Within ωB97X-D3(BJ), gaseous InMe2(hfac)⁺ (doublet, cation of: (hexafluoroacetylacetonato)dimethylindium) is found to have a shortest In-C distance (center to ligand) of 2.102 Å, a longest In-C distance (center to ligand) of 2.476 Å, a In-O distance (center to ligand) of 2.074 Å, a C-In-C angle of 106 degrees, a smallest C-In-O angle of 94 degrees and a largest C-In-O angle of 133 degrees. Within r2SCAN+rVV10, In-doped monoclinic HfO2 (P21/c) with In on 12.5% of cation sites and charge-compensating vacancies on 3.12% of O sites (stress-free, one quasi-random Hf28In4O62 cell) is found to have a mean Born effective charge of In of 3.52 e, a mean Born effective charge of Hf of 5.07 e and a mean Born effective charge of O of -2.52 e. Within PBE0-D3(BJ), the gas-phase reaction FeCl2 → FeCl + Cl is found to have a Fe-Cl distance to the leaving ligand in the reactant of 2.129 Å, a total Wiberg-Mayer bond order to the leaving ligand of 0.65, a relaxed force constant of the bond that breaks of 245 N/m, a Bader charge on the leaving ligand in the reactant of -0.63 e and an electronic dissociation energy to unrelaxed fragments of 476 kJ/mol. Ir(acac)3 adsorbed on Al/Ir-terminated IrAl(110) (acac: acetylacetonate) was studied in detailed balance with unit sticking on rev-vdW-DF2 (remark: this method missed its lab check on binding energies), where its log10 of the desorption rate constant in s⁻¹ (200 °C) equals 8.3, its log10 of the desorption rate constant in s⁻¹ (300 °C) equals 10.7 and its log10 of the desorption rate constant in s⁻¹ (400 °C) equals 12.3. gaseous ReBr3⁺ (cation of: rhenium tribromide) was studied in ωB97M-V//ωB97X-D3(BJ), where its ground-state spin multiplicity equals 4. An O atom (bonded to H, and to 3 Cu of the surface) of intact adsorbed OH on clean Cu(111) (coverage 1.14 per nm²) was studied in PBEsol ΔSCF on r2SCAN+rVV10 geometries (remark: not checked against measurements), where its core-level O 1s binding-energy shift (relative to O bonded to 2 H in gaseous H2O, after adding the adsorbate-free surface's work function) equals -3.69 eV. The etch step (*Si)Si(OH)3 + HCl(g) → *SiH + SiCl(OH)3(g) (HCl breaking the last Si-Si back bond) on slab of Si(111) whose top-layer atoms are each capped with one H (1.15 nm² cell) was studied in r2SCAN+rVV10 (remark: not checked against measurements), where its adsorption energy before reaction (negative if bound) equals -0.40 eV, its reaction energy (from the separated reactants to the separated products) equals -0.78 eV, its reaction energy (from the separated reactants to the adsorbed products, before desorption) equals -1.05 eV and its desorption energy of the gaseous product equals 0.27 eV. Zr-doped rocksalt GaN with Zr on 12.5% of cation sites and charge-compensating cation vacancies on 4.17% (stress-free, one quasi-random Ga40Zr6N48 cell) was studied in DFT-LDA (remark: the same calculation in r2SCAN+rVV10 missed its lab check), where its energy relative to the wurtzite phase equals 556.3 meV per formula unit. the second transition state in the aqueous oxidation of the Si-Ge bond of Si(GeH3)2(OH)-GeH3 (a cluster model of SiGe) by peracetic acid (3 further explicit waters, etchant at 1 mol/L, multistep oxidation; at this point: Ge-O forms, Si-Ge breaks and O-O breaks) was studied in ωB97M-V/SMD//B3LYP-D4, where its Si-Ge Wiberg bond order (bond to the leaving group) equals 0.77, its intrinsic atomic orbital charge on the central Si equals 0.86 e and its intrinsic atomic orbital charge on the leaving Ge equals 0.17 e. Within optB88-vdW//rev-vdW-DF2, the reaction (EtCp)* → cyclo[C(CH2CH3)CCHCHCH]* + H* on Ru(10-15) (remark: not checked against measurements) is found to have a reaction energy (each species adsorbed separately) of -0.11 eV. Within HSE06//r2SCAN+rVV10, initially bare bixbyite In2O3(111), after replacing 0.6 O per nm² by 2 Br each (1.78 nm² cell) is found to have a highest occupied level of the slab's upper half (relative to vacuum) of -7.47 eV and a lowest unoccupied level of the slab's upper half (relative to vacuum) of -5.01 eV. Within scalar-relativistic LDA, a single gas-phase pair of neutral Be and C atoms (lowest electronic state found, relative to the separate atoms) (remark: not checked against measurements) is found to have an interaction energy (1.2 Å apart) of 0.252 eV, an interaction energy (1.3 Å apart) of -1.179 eV and an interaction energy (1.4 Å apart) of -2.335 eV. Within LAK + defect scattering theory, Pd on Al's site in Pd2Al3 (P-3m1) (the 2d Al site) (remark: not checked against measurements) is found to have a residual resistivity in the dilute limit (averaged over directions) of 11.5 μΩ cm per at.%. Within r2SCAN+rVV10//rev-vdW-DF2, CCHCHC/Ir(211) (remark: the same calculation in rev-vdW-DF2 missed its lab check) is found to have a formation energy (against CH4(g) and H2(g)) of 4.06 eV. The reaction Hf-N + NH3 → Hf-NH2 + H-N of one molecule with one Hf-N bond in amorphous Hf2Si2O5N2 (at one 2.38 Å bond picked as typical, with the attacked Hf bonded to 4 O and 2 N, and the leaving N to 2 Si and 2 Hf at angles of 94°, 96° and 141° to the bond) was studied in transition-state theory on r2SCAN+rVV10 (remark: not checked against measurements; a learned potential made the glass; other bonds change too; the highest of 2 saddles; no tunnelling or back reaction), where its log10 of the prefactor in s⁻¹ (including the zero-point term, 25 °C) equals 13.7, its log10 of the prefactor in s⁻¹ (including the zero-point term, 400 °C) equals 13.2 and its log10 of the prefactor in s⁻¹ (including the zero-point term, 900 °C) equals 13.1. Within scalar-relativistic CCSD(T), an isolated P⁰–P⁰ atom pair (lowest electronic state found, relative to the separate atoms) (remark: not checked against measurements) is found to have an interaction energy (0.4 Å apart) of 1110.3 eV, an interaction energy (0.45 Å apart) of 813.3 eV, an interaction energy (0.5 Å apart) of 598.9 eV, an interaction energy (0.6 Å apart) of 343.1 eV, an interaction energy (0.7 Å apart) of 211.0 eV and an interaction energy (0.8 Å apart) of 137.0 eV. a single gas-phase pair of neutral B and Kr atoms (lowest electronic state found, spin-unrestricted) was studied in scalar-relativistic r2SCAN, where its expectation value of S² (2.6 Å apart) equals 0.76, its expectation value of S² (2.8 Å apart) equals 0.76 and its expectation value of S² (3 Å apart) equals 0.76. Within DFT-LDA, layered hexagonal (held flat) AlN with Zn on 8.33% of the cation sites and O on 8.33% of the anion sites (stress-free, one quasi-random Al44Zn4N44O4 cell) (remark: not checked against measurements) is found to have an energy relative to the wurtzite phase of 191.8 meV per formula unit. oxygen vacancy (V_O) close to the interface between amorphous Al2O3 and amorphous SiO2 (1.2 Å into the amorphous Al2O3 from interface 2, at a site bonded to 2 Al) was studied in TASK (remark: one site in one model; shallow levels aren't counted; includes a wider rearrangement of the stack; a lower structure may be missing), where its stable charge with the Fermi level at the VBM of amorphous Al2O3 equals 2 e and its stable charge with the Fermi level at the CBM of amorphous Al2O3 equals 0.00 e. Within GGA-PBEsol, Cu randomly substituted for Al in cubic RhAl (Pm-3m) (2.8 per 100 lattice sites, or 6% of the Al sites) is found to have a density of states at the Fermi level of 0.15 states/(eV atom). Within HSE, a substitutional fluorine impurity (F_O) in an amorphous oxide of In and Zn in the atomic ratio 1:5 (Fermi level at the conduction band minimum, against ½F2 and ½O2) (remark: a learned potential made the glass; not checked against measurements; some of its traps are shallow in r2SCAN, and may ionise in a larger cell) is found to have a standard deviation over sites of the formation energy (charge -1) of 0.54 eV. The band of the Si-O stretch of O bonded to Hf and Si (the lower in wavenumber of 2 such; one mode per cell) at the reacting site after the step O-H* + O-Hf(NEtMe)3* → (O)2Hf(NEtMe)2* + HNEtMe (earlier: Hf(NEtMe)4 binds at O-H and loses NEtMe as HNEtMe) on a-SiO2 terminated by OH at an areal density of 4.1 nm⁻² (1.5 nm² cell) was studied in GGA-PBEsol (remark: not checked against measurements; one small patch, and a learned potential made the glass; the product may have lower forms), where its infrared intensity (per cell, field normal to the surface) equals 3.4 km/mol. An unsupported nanowire of diameter 0.61 nm with its axis along [0001], made of hexagonal WC (P-6m2) (8 atoms per repeat, as W4C4) was studied in r²SCAN (remark: partly reconstructed from the ideal cut; magnetic here, unlike the bulk, perhaps spuriously; functionals differ widely on its moments), where its largest atomic magnetic moment equals 0.46 μB, its lowest atomic magnetic moment (negative if opposed to the largest) equals -0.19 μB and its net sum of the atomic magnetic moments (per 8-atom cell) equals 0.77 μB. the gas-phase dissociative ionization e⁻ + H2NCH2CH2NH2 → NH2CH2CH2NH⁺ (rearranged) + H + 2 e⁻ (parent molecule: ethylenediamine) was studied in PBE0-D3(BJ)//ωB97X-D3(BJ), where its thermochemical threshold energy at 0 K equals 9.12 eV.